First-principles data

Crystal, Space group, Case, Theory, Result
Mn2Fe5Al(01-18) slab, R-3m, -, r²SCAN, surface energy 2.00 J/m2
GaVO4, Cmcm, temperature: 300, Boltzmann equation in r2SCAN+U, "mean lattice thermal conductivity in r2SCAN+U at 300 K 12.7 W/(m K); lattice thermal conductivity in its worst direction at 300 K by the Boltzmann equation in r2SCAN+U 11.04 W/(m K); ratio of the best direction's lattice thermal conductivity to the worst's at 300 K by the Boltzmann equation in r2SCAN+U 1.37; mean width of the phonons, as a share of their frequency, at 300 K by the Boltzmann equation in r2SCAN+U 1.64 %; share of the lattice thermal conductivity that is tunnelling between modes at 300 K by the Boltzmann equation in r2SCAN+U 2.75 %"
ZrNbHgC(10-10) slab, P-3m1, -, r²SCAN, work function 3.92 eV
Na5InO4, Pmmn, -, HSE06, "electronic permittivity 2.71; lowest optical vibration at Γ 91 cm⁻¹; highest vibration at Γ, with the longitudinal shift 584 cm⁻¹"